First-principles data

Calculations on Mn2BaPSb [I4mm] (in the BaMn2PAs lattice) with r2SCAN yield a density of states within about 0.2 eV of the Fermi energy of 0.507 states/eV per atom, a spin polarisation of the electronic states near the Fermi level of -16.10 % and a largest local spin magnetic moment μ_spin of 2.173 μ_B.
Calculations on Ti5Pd intermetallic [P4/mmm] (under uniaxial strain of +1.6% in the [001] direction) with WC yield a density of states within about 0.2 eV of the Fermi energy of 1.284 states/eV per atom.
With PBEsol, we obtain for ruthenium palladium silicide (Ru2PdSi2) [P4/mbm] a density of states within about 0.2 eV of the Fermi energy of 0.589 states/eV per atom.
Calculations on PtCu5Al4 intermetallic [P3m1] with BLYP (remark: doubtful) yield a density of states within about 0.2 eV of the Fermi energy of 0.297 states/eV per atom.
With PBEsol, we obtain for Ca2Cu3Ga intermetallic [R-3m] a density of states within about 0.2 eV of the Fermi energy of 0.530 states/eV per atom, a Hill-averaged shear modulus GH of 33.47 GPa, a Hill Young's modulus EH of 86.83 GPa, an elastic modulus C11 of 124.3 GPa, an elastic modulus C12 of 47.77 GPa and an elastic modulus C13 of 44.28 GPa.
With PBEsol, we obtain for zirconium niobium aluminum nitride (ZrNb3AlN5) [Imm2] (in the ZrNb3CrN5 lattice) a density of states within about 0.2 eV of the Fermi energy of 0.451 states/eV per atom.
Calculations on 1T-PtSe2 [P-3m1] (+0.5% uniaxial strain along [11-20]) with r2SCAN+rVV10 yield a density of states within about 0.2 eV of the Fermi energy of 0.173 states/eV per atom and a Fermi-surface average of vF of 3.521 10⁵ m/s.
With LAK, we obtain for Al2Ga2N3As [P3m1] (-3.6% uniaxial strain along [0001]) a density of states within about 0.2 eV of the Fermi energy of 0.054 states/eV per atom.
With rev-vdW-DF2, we obtain for SnCu2SbBi2 [Cm] a density of states within about 0.2 eV of the Fermi energy of 0.332 states/eV per atom.
Calculations on CoPd5 [P-6m2] with MVS yield a density of states within about 0.2 eV of the Fermi energy of 1.120 states/eV per atom, a spin polarisation of the electronic states near the Fermi level of -69.62 % and a largest local spin magnetic moment μ_spin of 2.245 μ_B.
Calculations on NbSnTe4 [C2/m] with LDA yield a density of states within about 0.2 eV of the Fermi energy of 0.435 states/eV per atom.
With PBEsol, we obtain for V2NbGa2 [P4/mbm] (-2.4% uniaxial strain along [110], other dimensions held) a density of states within about 0.2 eV of the Fermi energy of 0.489 states/eV per atom, an energy difference ΔE with respect to the unstrained lattice of 8.472 meV atom⁻¹ and a longitudinal stress in uniaxial tension (+) or compression (−) of -8.039 GPa.
Calculations on dysprosium indium selenide (DyInSe2) [R-3m] with MS0 yield a density of states within about 0.2 eV of the Fermi energy of 0.922 states/eV per atom, a Fermi-surface average of vF of 1.390 10⁵ m/s, a spin polarisation of the electronic states near the Fermi level of -65.09 % and a largest local spin magnetic moment μ_spin of 4.508 μ_B.
Calculations on yttrium silicide (YSi2) [P6/mmm] (under uniaxial strain of -1% in the [0001] direction) with mBEEF yield a density of states within about 0.2 eV of the Fermi energy of 0.538 states/eV per atom, a Fermi-surface average of vF of 7.388 10⁵ m/s, an energy difference ΔE with respect to the unstrained lattice of 0.505 meV atom⁻¹ and a longitudinal stress in uniaxial tension (+) or compression (−) of -1.012 GPa.
Calculations on WPtNi2Ge2 [P4mm] with r2SCAN yield a density of states within about 0.2 eV of the Fermi energy of 0.660 states/eV per atom.
Calculations on PbGeSi3 [C2/m] (on the lattice of SnGeSi3) with PBEsol yield a density of states within about 0.2 eV of the Fermi energy of 0.053 states/eV per atom.
With LDA, we obtain for Zr3S2Se2Te2 [P-3m1] (-1% biaxial strain in the (0001) plane) a density of states within about 0.2 eV of the Fermi energy of 0.244 states/eV per atom.
Calculations on Dy2O2Se [P-3m1] with HSE06 yield a density of states within about 0.2 eV of the Fermi energy of 1.142 states/eV per atom, a spin polarisation of the electronic states near the Fermi level of -100 % and a largest local spin magnetic moment μ_spin of 4.898 μ_B. Measurements on Dy2O2Se (P-3m1) find an ordered moment of 9 μB (for Dy, 1.5 K).
With PBEsol, we obtain for RhNi3Cu4 intermetallic [I4/mmm] (under an applied pressure of 20 GPa) a density of states within about 0.2 eV of the Fermi energy of 1.412 states/eV per atom, a spin polarisation of the electronic states near the Fermi level of -28.01 % and a largest local spin magnetic moment μ_spin of 0.309 μ_B.
With r2SCAN, we obtain for ordered ScTe0.75Se0.25 [Cmmm] (+2.4% strain along the [100] axis, no transverse cell relaxation) a density of states within about 0.2 eV of the Fermi energy of 0.647 states/eV per atom, an energy difference ΔE with respect to the unstrained lattice of 4.642 meV atom⁻¹ and a longitudinal stress in uniaxial tension (+) or compression (−) of 2.554 GPa.
Calculations on lithium calcium ruthenium oxide (LiCa2RuO6) [I4/m] with WC yield a density of states within about 0.2 eV of the Fermi energy of 0.453 states/eV per atom, a spin polarisation of the electronic states near the Fermi level of 39.83 % and a largest local spin magnetic moment μ_spin of 0.418 μ_B.
With WC, we obtain for platinum silicide (Pt2Si3) [P63/mmc] a density of states within about 0.2 eV of the Fermi energy of 0.297 states/eV per atom.
Calculations on TaTi5SiC3 [P3m1] with LDA yield a density of states within about 0.2 eV of the Fermi energy of 0.652 states/eV per atom.
With r2SCAN, we obtain for Co4PtCu [P-6] a density of states within about 0.2 eV of the Fermi energy of 0.705 states/eV per atom, a spin polarisation of the electronic states near the Fermi level of -59.34 %, a Hill-averaged shear modulus GH of 72.65 GPa, a Hill Young's modulus EH of 195.6 GPa, an elastic modulus C11 of 309.5 GPa and an elastic modulus C12 of 207.5 GPa.